First-principles data

HSE06 + spin-orbit coupling run on lutetium oxide (space group No. 167), valence-band holes finished: thermoelectric power (TEP) at room temperature with doping of 1e+18 per cubic centimetre = 818 μV/K, thermoelectric power (TEP) at room temperature with doping of 1e+19 per cubic centimetre = 620 μV/K, thermoelectric power (TEP) at room temperature with doping of 1e+20 per cubic centimetre = 422 μV/K, thermoelectric power (TEP) at room temperature with doping of 1e+21 per cubic centimetre = 231 μV/K
HSE06 + spin-orbit coupling run on Ba3TiSn2O9 (space group No. 164), valence-band holes finished: thermoelectric power (TEP) at room temperature with doping of 1e+18 per cubic centimetre = 730 μV/K, thermoelectric power (TEP) at room temperature with doping of 1e+19 per cubic centimetre = 532 μV/K, thermoelectric power (TEP) at room temperature with doping of 1e+20 per cubic centimetre = 336 μV/K, thermoelectric power (TEP) at room temperature with doping of 1e+21 per cubic centimetre = 150 μV/K
HSE06 + spin-orbit coupling run on CuP10 (space group P-1), electrons finished: thermoelectric power (TEP) at room temperature with doping of 1e+21 per cubic centimetre = -35 μV/K
HSE06 + spin-orbit coupling run on LaAuSb2 (space group P4/nmm), electrons finished: thermoelectric power (TEP) at room temperature with doping of 1e+18 per cubic centimetre = -12 μV/K, thermoelectric power (TEP) at room temperature with doping of 1e+19 per cubic centimetre = -12 μV/K, thermoelectric power (TEP) at room temperature with doping of 1e+20 per cubic centimetre = -10 μV/K
HSE06 + spin-orbit coupling run on InAlTeO6 (space group P-31c), holes (remark: The holes are so heavy that they may hop rather than move in bands, which the calculation assumes) finished: thermoelectric power (TEP) at room temperature with doping of 1e+18 per cubic centimetre = 830 μV/K, thermoelectric power (TEP) at room temperature with doping of 1e+19 per cubic centimetre = 632 μV/K, thermoelectric power (TEP) at room temperature with doping of 1e+20 per cubic centimetre = 434 μV/K, thermoelectric power (TEP) at room temperature with doping of 1e+21 per cubic centimetre = 238 μV/K
r2SCAN + spin-orbit coupling run on C3H3KO3 (space group P21/c), holes (remark: The holes are so heavy that they may hop rather than move in bands, which the calculation assumes) finished: thermoelectric power (TEP) at room temperature with doping of 1e+18 per cubic centimetre = 774 μV/K, thermoelectric power (TEP) at room temperature with doping of 1e+19 per cubic centimetre = 575 μV/K, thermoelectric power (TEP) at room temperature with doping of 1e+20 per cubic centimetre = 377 μV/K, thermoelectric power (TEP) at room temperature with doping of 1e+21 per cubic centimetre = 176 μV/K
HSE06 + spin-orbit coupling run on Zr3Al4C6 (space group R-3m), electrons finished: thermoelectric power (TEP) at room temperature with doping of 1e+18 per cubic centimetre = -2 μV/K, thermoelectric power (TEP) at room temperature with doping of 1e+19 per cubic centimetre = -2 μV/K
HSE06 hybrid DFT run on SmIr3B2 (space group P6/mmm), electrons finished: thermoelectric power (TEP) at room temperature with doping of 1e+18 per cubic centimetre = -5 μV/K, thermoelectric power (TEP) at room temperature with doping of 1e+19 per cubic centimetre = -5 μV/K, thermoelectric power (TEP) at room temperature with doping of 1e+20 per cubic centimetre = -5 μV/K, thermoelectric power (TEP) at room temperature with doping of 1e+21 per cubic centimetre = -5 μV/K
HSE06 + spin-orbit coupling run on CuGeIrS4 (space group No. 74), valence-band holes finished: thermoelectric power (TEP) at room temperature with doping of 1e+18 per cubic centimetre = 571 μV/K, thermoelectric power (TEP) at room temperature with doping of 1e+19 per cubic centimetre = 375 μV/K, thermoelectric power (TEP) at room temperature with doping of 1e+20 per cubic centimetre = 192 μV/K, thermoelectric power (TEP) at room temperature with doping of 1e+21 per cubic centimetre = 67 μV/K
HSE06 + spin-orbit coupling run on Cd2SnSiAs4 (space group No. 121), valence-band holes finished: thermoelectric power (TEP) at room temperature with doping of 1e+18 per cubic centimetre = 235 μV/K, thermoelectric power (TEP) at room temperature with doping of 1e+19 per cubic centimetre = 205 μV/K, thermoelectric power (TEP) at room temperature with doping of 1e+20 per cubic centimetre = 120 μV/K, thermoelectric power (TEP) at room temperature with doping of 1e+21 per cubic centimetre = 52 μV/K
HSE06 + spin-orbit coupling run on fergusonite lutetium tantalate (space group No. 15), valence-band holes finished: thermoelectric power (TEP) at room temperature with doping of 1e+18 per cubic centimetre = 622 μV/K, thermoelectric power (TEP) at room temperature with doping of 1e+19 per cubic centimetre = 425 μV/K, thermoelectric power (TEP) at room temperature with doping of 1e+20 per cubic centimetre = 234 μV/K, thermoelectric power (TEP) at room temperature with doping of 1e+21 per cubic centimetre = 87 μV/K
HSE06 + spin-orbit coupling run on sulvanite-type Cu3VTe4 (space group P-43m), electrons finished: thermoelectric power (TEP) at room temperature with doping of 1e+18 per cubic centimetre = -608 μV/K, thermoelectric power (TEP) at room temperature with doping of 1e+19 per cubic centimetre = -410 μV/K, thermoelectric power (TEP) at room temperature with doping of 1e+20 per cubic centimetre = -221 μV/K, thermoelectric power (TEP) at room temperature with doping of 1e+21 per cubic centimetre = -91 μV/K
r2SCAN + spin-orbit coupling run on Ta3O6N (space group Cm), electrons finished: thermoelectric power (TEP) at room temperature with doping of 1e+21 per cubic centimetre = -11 μV/K
HSE06 + spin-orbit coupling run on C11H9CuIN3O (space group P-1), electrons finished: thermoelectric power (TEP) at room temperature with doping of 1e+21 per cubic centimetre = -72 μV/K
r2SCAN + spin-orbit coupling run on Y2Se2S (space group Cmcm), holes (remark: The undoped crystal's own electrons and holes change the coefficient by 10 μV/K or more up to 10¹⁸ per cm³ at 900 K, and the second set's often at heavier doping and lower temperature too. Those values hang on the gap, and on giving electrons and holes the same relaxation time. r2SCAN usually makes a gap too narrow. HSE06 gives these bands a gap of 1.27 eV) finished: thermoelectric power (TEP) at room temperature with doping of 1e+21 per cubic centimetre = 25 μV/K
r2SCAN + spin-orbit coupling run on margarite-2M1 (CaAl4Si2O10(OH)2), valence-band holes (remark: The holes are so heavy that they may hop rather than move in bands, which the calculation assumes) finished: thermoelectric power (TEP) at room temperature with doping of 1e+18 per cubic centimetre = 786 μV/K, thermoelectric power (TEP) at room temperature with doping of 1e+19 per cubic centimetre = 587 μV/K, thermoelectric power (TEP) at room temperature with doping of 1e+20 per cubic centimetre = 388 μV/K, thermoelectric power (TEP) at room temperature with doping of 1e+21 per cubic centimetre = 187 μV/K
HSE06 + spin-orbit coupling run on cuprous oxide (space group No. 11), valence-band holes finished: thermoelectric power (TEP) at room temperature with doping of 1e+18 per cubic centimetre = 423 μV/K, thermoelectric power (TEP) at room temperature with doping of 1e+19 per cubic centimetre = 232 μV/K, thermoelectric power (TEP) at room temperature with doping of 1e+20 per cubic centimetre = 83 μV/K, thermoelectric power (TEP) at room temperature with doping of 1e+21 per cubic centimetre = 38 μV/K
HSE06 + spin-orbit coupling run on calcium pyrosulfate (space group No. 2), negative charge carriers (e⁻) finished: thermoelectric power (TEP) at room temperature with doping of 1e+21 per cubic centimetre = -20 μV/K
HSE06 + spin-orbit coupling run on EuGe2-type barium disilicide, negative charge carriers (e⁻) finished: thermoelectric power (TEP) at room temperature with doping of 1e+18 per cubic centimetre = -1 μV/K, thermoelectric power (TEP) at room temperature with doping of 1e+19 per cubic centimetre = -1 μV/K, thermoelectric power (TEP) at room temperature with doping of 1e+20 per cubic centimetre = -2 μV/K, thermoelectric power (TEP) at room temperature with doping of 1e+21 per cubic centimetre = -5 μV/K
HSE06 + spin-orbit coupling run on ScSbTe3 (space group Pnma), electrons finished: thermoelectric power (TEP) at room temperature with doping of 1e+21 per cubic centimetre = -6 μV/K
HSE06 + spin-orbit coupling run on KSnAs (space group P63mc), holes finished: thermoelectric power (TEP) at room temperature with doping of 1e+21 per cubic centimetre = 16 μV/K
HSE06 + spin-orbit coupling run on zinc telluride (space group No. 181), valence-band holes finished: thermoelectric power (TEP) at room temperature with doping of 1e+21 per cubic centimetre = 17 μV/K
r2SCAN + spin-orbit coupling run on Ba3Cd2Sb4 (space group No. 12), valence-band holes (remark: The undoped crystal's own electrons and holes change the coefficient by 10 μV/K or more up to 10²⁰ per cm³ at 300 K, up to 10²⁰ at 600 K and up to 10²¹ at 900 K, and the second set's often at heavier doping and lower temperature too. Those values, of which some even have their sign reversed, hang on the overlap, and on giving electrons and holes the same relaxation time. r2SCAN can close a real gap. HSE06 gives these bands no gap) finished: thermoelectric power (TEP) at room temperature with doping of 1e+18 per cubic centimetre = -7 μV/K, thermoelectric power (TEP) at room temperature with doping of 1e+19 per cubic centimetre = -5 μV/K, thermoelectric power (TEP) at room temperature with doping of 1e+20 per cubic centimetre = 19 μV/K
HSE06 + spin-orbit coupling run on LaCuO2 (space group No. 194), valence-band holes finished: thermoelectric power (TEP) at room temperature with doping of 1e+18 per cubic centimetre = 763 μV/K, thermoelectric power (TEP) at room temperature with doping of 1e+19 per cubic centimetre = 565 μV/K, thermoelectric power (TEP) at room temperature with doping of 1e+20 per cubic centimetre = 367 μV/K, thermoelectric power (TEP) at room temperature with doping of 1e+21 per cubic centimetre = 174 μV/K